WC predicts that a nanosheet of tungsten telluride (-0.8% biaxial strain in its plane) has a computed band-gap energy of 0.00 eV.